Calculated properties

With DD-RSH-CAM, we obtain for chlorine in an interstitial position (Cl_i) in bixbyite In2O3 a minimum Cl–O interatomic distance in charge state +3 of 1.55 Å, a minimum Cl–O interatomic distance in charge state +1 of 1.80 Å and a minimum Cl–In interatomic distance in charge state -1 of 2.45 Å. With DD-RSH-CAM, we obtain for chlorine in an interstitial position (Cl_i) in B-Ta2O5 (C2/c) (remark: this charge state isn't settled) a minimum Cl–O interatomic distance in charge state +5 of 1.48 Å, a minimum Cl–O interatomic distance in charge state +3 of 1.56 Å, a minimum Cl–O interatomic distance in charge state +1 of 1.68 Å and a minimum Cl–O interatomic distance in charge state -1 of 2.45 Å.